Formula & Case & Method & Remark & Thermodynamic threshold (T = 0 K) [eV] \\
\hline
the gas-phase ion-pair formation e⁻ + MoO2MeCl → MoO2Cl⁻ + CH3⁺ + e⁻ & - & PBE0-D3(BJ)//ωB97X-D3(BJ) & not checked against measurements; a ground state's spin is unsure & 10.47 \\
gas-phase dissociative electron attachment e⁻ + Ir(OMe)2 → Ir(OMe) + OCH3⁻ & - & ωB97M-V//ωB97X-D3(BJ) & not checked against measurements; a ground state's spin is unsure & 2.00 \\
gas-phase dissociative ionization e⁻ + ZnMe(dmp) → ZnMe + dmp⁺ (rearranged) + 2 e⁻ & dmp: 3-dimethylaminopropyl & PBE0-D3(BJ)//ωB97X-D3(BJ) & not checked against measurements & 8.22 \\
gas-phase dissociative electron attachment e⁻ + SnEt2Cl2 → SnEtCl2⁻ + C2H5 & - & ωB97M-V//ωB97X-D3(BJ) & not checked against measurements & -0.37 \\
the gas-phase ion-pair formation e⁻ + Ni(CO)3(PMe3) → Ni(CO)2(PMe3)⁻ + CO⁺ + e⁻ & - & B2GP-PLYP-D3(BJ)//ωB97X-D3(BJ) & not checked against measurements; the double hybrid and the other functionals disagree; spin-contaminated & 16.71 \\
gas-phase electron-impact dissociative ionization e + IrF$_2$ → IrF⁺ + F + 2e & - & PBE0-D3(BJ)//ωB97X-D3(BJ) & not checked against measurements & 14.21 \\
gas-phase dissociative ionization e⁻ + SiMe2Br2 → SiMe2Br + Br⁺ + 2 e⁻ & - & ωB97M-V//ωB97X-D3(BJ) & not checked against measurements & 15.87 \\
the gas-phase ion-pair formation e⁻ + dmae → (CH3)2NCH2CH2⁺ (rearranged) + O⁻ + e⁻ & parent molecule: 2-dimethylaminoethoxyl radical & r2SCAN-D4//ωB97X-D3(BJ) & not checked against measurements & 7.53 \\
dissociation of an isolated OCH$_2$CF$_3$ molecule into CF$_3$CH$_2$ and O⁻ upon capture of a free electron & parent molecule: 2,2,2-trifluoroethoxyl radical & ωB97M-V//ωB97X-D3(BJ) & not checked against measurements & 2.48 \\
ionizing electron–RhH(CO)$_2$ collision producing RhH(CO) + CO⁺ + 2e in the gas phase & - & PBE0-D3(BJ)//ωB97X-D3(BJ) & not checked against measurements & 15.72 \\
the gas-phase ion-pair formation e⁻ + CF3CH2I → CF3CHI⁺ + H⁻ + e⁻ & parent molecule: 1,1,1-trifluoro-2-iodoethane & PBE0-D3(BJ)//ωB97X-D3(BJ) & not checked against measurements & 12.45 \\
the gas-phase dissociative ionization e⁻ + iPr-amd → CH3CNCH(CH3)2 + NiPr⁺ (rearranged) + 2 e⁻ & parent molecule: the neutral radical of the N,N'-diisopropylacetamidinato ligand & r2SCAN-D4//ωB97X-D3(BJ) & not checked against measurements & 9.69 \\
gas-phase dissociative ionization e⁻ + ZrCp2Me → ZrCp2 + CH3⁺ + 2 e⁻ & - & ωB97M-V//ωB97X-D3(BJ) & not checked against measurements & 12.69 \\
dissociation of an isolated TaF$_4$(NH$_2$) molecule into TaF$_3$(NH$_2$) and F⁻ upon capture of a free electron & - & B2GP-PLYP-D3(BJ)//ωB97X-D3(BJ) & not checked against measurements & 2.93 \\
formation of the BCl$_2$⁺/NCO⁻ ion pair in electron collisions with free BCl$_2$(NCO) molecules & - & B2GP-PLYP-D3(BJ)//ωB97X-D3(BJ) & not checked against measurements & 9.46 \\
gas-phase ion-pair formation e⁻ + Ta(NtBu)H → Ta(NtBu)⁺ + H⁻ + e⁻ & - & PBE0-D3(BJ)//ωB97X-D3(BJ) & not checked against measurements; a ground state's spin is unsure; lacks the spin-orbit correction & 8.76 \\
dissociative electron attachment to gas-phase WF$_5$(NH$_2$) yielding WF$_4$(NH$_2$)⁻ + F & - & r2SCAN-D4//ωB97X-D3(BJ) & not checked against measurements & 3.56 \\
F⁻ + ZrF$_3$(NH$_3$)⁺ ion-pair channel of gas-phase ZrF$_4$(NH$_3$) under electron impact & - & r2SCAN-D4//ωB97X-D3(BJ) & not checked against measurements & 9.44 \\
gas-phase dissociative electron attachment e⁻ + GeMeF3 → GeMeF2 + F⁻ & - & PBE0-D3(BJ)//ωB97X-D3(BJ) & not checked against measurements & 2.13 \\
the gas-phase dissociative ionization e⁻ + Ni(C2H4)(CO) → Ni(C2H4) + CO⁺ + 2 e⁻ & - & CCSD(T)//ωB97X-D3(BJ) & not checked against measurements; some of this molecule's thresholds have a large triples correction & 16.07 \\
electron-attachment-induced CF$_3$ loss from gas-phase C$_2$F$_5$Cl giving CF$_2$Cl⁻ & parent molecule: chloropentafluoroethane & r2SCAN-D4//ωB97X-D3(BJ) & not checked against measurements & 1.71 \\
gas-phase dissociative electron attachment e⁻ + InMe(OSiH3) → InMe⁻ + SiH3O & - & B2GP-PLYP-D3(BJ)//ωB97X-D3(BJ) & not checked against measurements & 2.71 \\
gas-phase dissociative electron attachment e⁻ + Me2S2 → CH3SSCH2 + H⁻ & parent molecule: dimethyl disulfide & r2SCAN-D4//ωB97X-D3(BJ) & not checked against measurements & 3.15 \\
gas-phase dissociative ionization e⁻ + MgCp(SH) → Mg(SH)⁺ + Cp + 2 e⁻ & - & CCSD(T)//ωB97X-D3(BJ) & not checked against measurements & 10.94 \\